compound & case & method & remark & initial-state In 1s binding-energy shift (relative to its element's mean in the defect-free film) [eV] & initial-state In 1s binding-energy shift (relative to the same atom without the defect) [eV] \\
\hline
amorphous InGaZnO₄ (a-InGaZnO₄) & In atom (with a share of the trapped electrons; neighbours O at 2.13, 2.19, 2.20 and 2.51 Å; nearest metal Zn at 2.75 Å; 3.85 Å from the defect) at an O vacancy holding one H (charge -1; as H on metal; the missing O was bonded to 1 Ga and 2 Zn; nearest metals Ga at 1.7 Å, Zn at 1.9 Å, Zn at 2.1 Å, Ga at 3.2 Å and Ga at 3.6 Å) & DFT-r2SCAN & not checked against measurements; a learned potential made the glass; it may ionize in a larger cell; metals trap two of the electrons, and in HSE06 such forms are almost never as stable as charge +1; without the cell's charged background, about 0.2 eV higher per unit of positive charge; with the core hole its sign may differ & -0.24 & -0.17 \\